DFT results

MgInSnSb (P4mm) / LDA (remark: doubtful) / average DOS within approximately ±0.2 eV of the Fermi level: 0.421 states/eV per atom / Fermi velocity averaged over the Fermi surface: 9.083 10⁵ m/s
CrCo8 (I4/mmm) / LDA (remark: doubtful) / average DOS within approximately ±0.2 eV of the Fermi level: 1.451 states/eV per atom / spin polarisation in the vicinity of the Fermi level: -35.59 % / largest local spin magnetic moment μ_spin: 1.332 μ_B
Ba2Pb2Sb2O (I4/mmm) / r²SCAN / average DOS within approximately ±0.2 eV of the Fermi level: 0.155 states/eV per atom
Cu3NiAl6 (Amm2) / HISS / average DOS within approximately ±0.2 eV of the Fermi level: 0.299 states/eV per atom
Pd7PbP2 (I4/mmm), +2.4% biaxial strain in the (001) plane, other dimensions held / WC (remark: doubtful) / average DOS within approximately ±0.2 eV of the Fermi level: 0.499 states/eV per atom
Pu2Co (P-62m), +2.4% biaxial strain in the (0001) plane / r²SCAN (remark: doubtful: it relaxed to a cell whose proportions differ from the given one's by over 8%) / average DOS within approximately ±0.2 eV of the Fermi level: 2.260 states/eV per atom / spin polarisation in the vicinity of the Fermi level: 65.69 % / largest local spin magnetic moment μ_spin: 5.003 μ_B / ΔE vs. the undeformed cell: 2.587 meV per atom / mean in-plane normal stress in the tension-positive convention: 0.687 GPa
Pt3Mg (I4/mmm) / WC / average DOS within approximately ±0.2 eV of the Fermi level: 1.123 states/eV per atom / Fermi velocity averaged over the Fermi surface: 2.488 10⁵ m/s
Sc3RhCu2Al3 (P-62m) / r²SCAN / average DOS within approximately ±0.2 eV of the Fermi level: 0.758 states/eV per atom
tungsten diarsenide (C2/m) / OFR2 / average DOS within approximately ±0.2 eV of the Fermi level: 0.388 states/eV per atom
Hf2GeAs3 (P-4m2) / r2SCAN+rVV10 / average DOS within approximately ±0.2 eV of the Fermi level: 0.294 states/eV per atom
TiBi2FeO6 (R-3) / GGA-PBEsol / average DOS within approximately ±0.2 eV of the Fermi level: 0.382 states/eV per atom / spin polarisation in the vicinity of the Fermi level: -99.72 % / largest local spin magnetic moment μ_spin: 3.572 μ_B
Ca2Ni3As (R-3m) / GGA-PBEsol / average DOS within approximately ±0.2 eV of the Fermi level: 0.551 states/eV per atom